cubic Sc2O3, Zr_Sc–H_i center, charge state 0, at the Sc site coordinated by 6 O at 2.08–2.16 Å by r²SCAN (remark: such values missed their lab check, which had only other elements) → initial-state Sc 2p binding-energy shift from the perfect crystal (mean over 2 atoms 2.7 Å from the defect's centre) 0.11 eV, initial-state Sc 2p binding-energy shift from the perfect crystal (one atom 2.9 Å from the defect's centre) 0.19 eV, initial-state Sc 2p binding-energy shift from the perfect crystal (one atom 3.3 Å from the defect's centre) 0.02 eV, initial-state Sc 2p binding-energy shift from the perfect crystal (one atom 3.6 Å from the defect's centre) -0.06 eV, initial-state Sc 2p binding-energy shift from the perfect crystal (one atom 4.2 Å from the defect's centre) 0.17 eV, initial-state Sc 2p binding-energy shift from the perfect crystal (one atom 5.1 Å from the defect's centre) -0.19 eV